DFT results

Mn4CoNiCu2Sb4 (space group I-42m) by GGA-PBE (remark: doubtful: it includes the strain energy of another functional's geometry) → mixing energy relative to Mn₂CoCuSb₂ and Mn₂NiCuSb₂ in the P4̄m2 structure -5.396 meV/atom